[r²SCAN] La2O4SeSi (space group Pbcm): mean Bader charge (La) = 2.14 e, mean Bader charge (Si) = 3.30 e, mean Bader charge (O) = -1.58 e, mean Bader charge (Se) = -1.27 e
[r²SCAN] Cu5Ag2 (space group I4/mmm): elastic constant (C11) = 168 GPa, elastic constant (C12) = 108 GPa, elastic constant (C13) = 134 GPa, elastic constant (C33) = 141 GPa, elastic constant (C44) = 71.9 GPa, elastic constant (C66) = 57.3 GPa
[r²SCAN] MnNb2Rh3 (space group Cmmm): mean interband ε2 from 800 to 2500 nm = 39
[r²SCAN] BaLaPt8B2 (space group P6/mmm) (remark: metallic, and in good metals electrons carry most of the heat): bulk over shear modulus = 2.88, longitudinal sound speed = 4.12 km/s, transverse sound speed = 2.01 km/s, mean sound speed = 2.26 km/s, Debye temperature = 261 K, minimum lattice thermal conductivity = 0.68 W/(m K)
[r²SCAN] Ag4Al2CaMg (space group R-3m): resistivity times mean free path along worst axis = 15.7 ×10⁻¹⁶ Ω m²
[r²SCAN+rVV10] MgAl2Se4 (space group I-4): energy of formation = -1.15 eV per atom
[r²SCAN] AuIn3Pd2Y3 (space group P-62m): electrons per atom (filled shells, Y 4d) = 2.0, band centre from the Fermi level (filled shells, Y 4d) = -2.21 eV, electrons per atom (filled shells, Pd 4d) = 9.3, band centre from the Fermi level (filled shells, Pd 4d) = -3.25 eV, electrons per atom (filled shells, Au 5d) = 9.5, band centre from the Fermi level (filled shells, Au 5d) = -5.18 eV
[r²SCAN] Mo6Co7 (space group R-3m): shear modulus = 83.1 GPa, Young's modulus = 223 GPa, Poisson ratio = 0.34, density = 9.84 g/cm³, hydrostatic bulk modulus = 236 GPa, universal anisotropy index = 0.29
[r²SCAN] Ag5BiS5 (space group C2/m): band centre from the Fermi level (filled shells, S 3p) = -3.24 eV
[r²SCAN+U] MnNa2O2 (space group C2/c): elastic constant (C44) = 30.6 GPa, elastic constant (C55) = 24.9 GPa, elastic constant (C66) = 44.1 GPa, elastic constant (C15) = 4.7 GPa, elastic constant (C25) = -2.7 GPa, elastic constant (C35) = 7.5 GPa
[r²SCAN+rVV10] NaSe3TlU (space group P21/m): net moment = 0.33 μB per atom
[r²SCAN] CeNi (space group Cmcm): volume = 20.5 Å³ per atom
[r²SCAN+rVV10] Na3Ba3BiAs2 (space group P-62m): shear modulus = 22.8 GPa, Young's modulus = 55.3 GPa, Poisson ratio = 0.21, density = 4.89 g/cm³, hydrostatic bulk modulus = 31.6 GPa, universal anisotropy index = 0.13
[r²SCAN+rVV10] Br9Ca2Cs3Tl (space group P-3m1): nearest neighbours (Ca–Br) = 2.82 Å, nearest neighbours (Tl–Br) = 2.90 Å, nearest neighbours (Cs–Br) = 3.99 Å
[r²SCAN] AuCu4Sc (space group F-43m): states at the Fermi level = 0.54 per eV per atom
[r²SCAN+rVV10 shifted to the HSE06 gap] Br6CaSr2 (space group P42/mnm): refractive index at 589 nm (across c) = 1.73, refractive index at 589 nm (along c) = 1.76